We ran HSE on CsRbPa2S6 (space group Fm-3m) and found that its calculated min. direct gap is 2.11 eV. When La3SbTe3 (space group C2, #5) is calculated with r2SCAN+rVV10, the atomic volume is 32.2 Å^3/atom. We ran r²SCAN on CaNi6 (space group I4/mmm, #139) and found that its maximum local moment m_max is 0.67 μB, its μ0M is 0.44 T, its unsigned degree of spin polarisation at EF is 61 % and its energy change from FM to the most stable non-FM ordering is 30 meV per magnetic atom. When 2H-cesium nickel trifluoride is calculated with r2SCAN+U, the density is 4.69 g/cm³ and the decomposition energy ΔEd (compound minus competing phases) is 7 meV per atom. When LiYSe2 (space group R-3m, #166) is calculated with r2SCAN+rVV10, the density is 4.62 g/cm³, the decomposition energy ΔEd (compound minus competing phases) is -60 meV per atom and the cohesive energy Ec is 4.81 eV atom⁻¹. When MgTa3O5 (space group P-1, #2) is calculated with r²SCAN, the density is 10.01 g/cm³, the decomposition energy ΔEd (compound minus competing phases) is 50 meV per atom and the cohesive energy Ec is 7.01 eV atom⁻¹. We ran r2SCAN+U on Mn5F12 (space group R-3) and found that its density is 3.76 g/cm³ and its decomposition energy ΔEd (compound minus competing phases) is 33 meV per atom. We ran r²SCAN on chalcopyrite cadmium tin phosphide and found that its total magnetic moment per atom is 0.00 μB per atom. When Heusler TiMnCo2 (space group Fm-3m, #225) is calculated with GGA-PBE, the formation enthalpy is -0.28 eV atom⁻¹. We ran GGA-PBE on KNaMgTe2 (space group C2/m, #12) and found that its density is 3.21 g/cm³, its decomposition energy ΔEd (compound minus competing phases) is 7 meV per atom and its cohesive energy Ec is 2.63 eV atom⁻¹. We ran r²SCAN on Heusler Cu2TiIn (element: H) and found that its average binding energy Eb of H in the voids of the host lattice is -0.21 eV atom⁻¹, its ΔV/V0 on H insertion is 30.1 %, its number of H atoms inserted per formula unit is 4, its energy of the H-filled structure relative to competing phases is 246 meV per atom and its volume increase per H atom is 4.5 Å³. When calcite-type VBO3 (space group R-3c) is calculated with DFT (HSE06), the Eg (HSE06 starting point for G₀W₀) is 2.83 eV.